DFT results

| Crystal | Case | Method | Remark | Voronoi atomic spin population ρ [electrons] |
|---|---|---|---|---|
| 4H-silicon carbide | Cl_{C}–Mg_{Si} complex, 4H polytype, charge 0, spin 1/2, on the hexagonal site of C and the quasi-cubic site of Si, about C1 symmetry, nucleus: Si with 4 C at 1.88 to 1.89 Å and 1 Si at 2.61 Å, 2.61 Å from the atom with the most spin | PBEsol on HSE06 geometries | - | 0.050 |
| ferroelectric orthorhombic hafnia | C_{O}–Si_{Hf} complex, charge -1, spin 1/2, on the O site with 4 Hf at a mean 2.18 Å, about C1 symmetry, nucleus: Hf with 6 O at 2.04 to 2.25 Å and 1 C at 2.32 Å, 2.32 Å from the atom with the most spin | DD-PBE0 on HSE06 geometries | this charge is never the stable one; the electron may be partly the host's own | 0.045 |
| diamond cubic silicon | Zn_{Si}–Ni_{i} complex, charge -1, spin 1/2, about Cs symmetry, nucleus: Si with 4 Si at 2.36 Å, 5.88 Å from the atom with the most spin, mean of 2 alike | PBEsol on HSE06 geometries | - | 0.020 |